Computed values

## hexagonal close-packed Pd
vdW-DF3-opt1 results
remark: doubtful
mean Fermi velocity: 2.286 10⁵ m/s